Computed values

* conversion of adsorbed CH3C(O)2CHC(CH)O and adsorbed oxygen into adsorbed CH3C(O)2CC(CH)O and adsorbed OH on Ru(10-15): harmonic transition-state theory on optB88-vdW//rev-vdW-DF2 (remark: the same calculation in rev-vdW-DF2 missed its lab check on barriers) log10 of the forward rate constant in s⁻¹ (200 °C, per site at unit coverages) -5.1, log10 of the forward rate constant in s⁻¹ (300 °C, per site at unit coverages) -1.9, log10 of the forward rate constant in s⁻¹ (400 °C, per site at unit coverages) 0.3, log10 of the backward rate constant in s⁻¹ (300 °C, per site at unit coverages) -1.5
* the reaction CH3CHCHC* → CH2CHCHC* + H* on Mo(110): harmonic transition-state theory on rev-vdW-DF2 (remark: this method missed its lab check on barriers) log10 of the forward rate constant in s⁻¹ (200 °C) 8.8, log10 of the forward rate constant in s⁻¹ (300 °C) 9.5, log10 of the forward rate constant in s⁻¹ (400 °C) 10.0, log10 of the backward rate constant in s⁻¹ (300 °C, per site at unit coverages) 3.4